Computed values

Q: What does PBEsol give for LaZr2Sn (Cmcm)?
A: The DOS near E_F (about ±0.2 eV) is 1.211 states/eV per atom, the G_VRH is 22.67 GPa, the aggregate Young's modulus Y (VRH) is 60.98 GPa, the Poisson's ratio (Voigt–Reuss–Hill average) is 0.345, the longitudinal wave speed c_L in a polycrystal is 3.736 km s⁻¹ and the aggregate shear-wave velocity V_S is 1.818 km s⁻¹.

Task: estimate the BEEF-vdW result for LaRhIn2 (Cmcm).
Answer: DOS near E_F (about ±0.2 eV) 0.454 states/eV per atom

Q: What does BEEF-vdW give for the (110) surface of Y5PtTe4 (I4/mmm) (6.0 Å film)?
A: The DOS near E_F (about ±0.2 eV) is 0.869 states/eV per atom.

Q: What does v2-sregTM give for AgAl3 (001) (Pmmn) (11.1 Å film) (remark: doubtful)?
A: The DOS near E_F (about ±0.2 eV) is 0.330 states/eV per atom.

Task: estimate the optB88-vdW result for Ti5WGe2Si2 (010) (Cmmm) (4.4 Å film).
Answer: DOS near E_F (about ±0.2 eV) 0.729 states/eV per atom

Q: What does PBEsol give for the (001) surface of In2Al (C2/c) (11.1 Å film) (remark: doubtful)?
A: The DOS near E_F (about ±0.2 eV) is 0.476 states/eV per atom.

Task: estimate the HSE06 result for In3Te (110) (P4/mmm) (13.9 Å film).
Answer: DOS near E_F (about ±0.2 eV) 0.305 states/eV per atom

Task: estimate the PBEsol result for AgCu2 (101) (I4/mmm) (10.6 Å film).
Answer: DOS near E_F (about ±0.2 eV) 0.301 states/eV per atom

Q: What does r2SCAN+rVV10 give for Sc4ZrNi5 (110) (P4/mmm) (6.6 Å film)?
A: The DOS near E_F (about ±0.2 eV) is 0.672 states/eV per atom.

Task: estimate the HSE06 result for Fe6PtNi2 (001) (C2/m) (10.5 Å film).
Answer: DOS near E_F (about ±0.2 eV) 0.323 states/eV per atom, spin polarization ratio near the Fermi energy -12.31 % and largest on-site spin moment 3.280 Bohr magnetons

Task: estimate the r2SCAN result for FeCo4Ni3 (R3m).
Answer: DOS near E_F (about ±0.2 eV) 0.898 states/eV per atom, spin polarization ratio near the Fermi energy -70.46 % and largest on-site spin moment 2.868 Bohr magnetons

Task: estimate the rev-vdW-DF2 result for the (010) surface of Sc5MoN6 (C2/m) (14.0 Å film).
Answer: DOS near E_F (about ±0.2 eV) 0.443 states/eV per atom

Q: What does PBEsol give for Ti2Co2Pd (P4/mbm)?
A: The DOS near E_F (about ±0.2 eV) is 0.927 states/eV per atom.

Task: estimate the r2SCAN+SOC result for TiPt2 (010) (Immm) (11.3 Å film).
Answer: DOS near E_F (about ±0.2 eV) 0.828 states/eV per atom

Task: estimate the PBEsol result for the (100) surface of MgCuZn2Se4 (I-42m) (8.4 Å film).
Answer: DOS near E_F (about ±0.2 eV) 0.168 states/eV per atom

Q: What does r2SCAN+SOC give for PdGa3 (Cmcm)?
A: The DOS near E_F (about ±0.2 eV) is 0.221 states/eV per atom.